{"formula": "an extra Mg atom in amorphous CaMgSi2O6", "case": "charge +2, mean over cells' lowest sites", "xc": "r2SCAN", "remark": "this method missed its lab check; a learned potential made the glass", "nearest-neighbor distance of Mg [Å]": 1.94}
{"formula": "interstitial Mg in amorphous Ta3N5", "case": "charge +2, mean over cells' lowest sites", "xc": "r2SCAN", "remark": "this method missed its lab check; a learned potential made the glass", "nearest-neighbor distance of Mg [Å]": 2.13}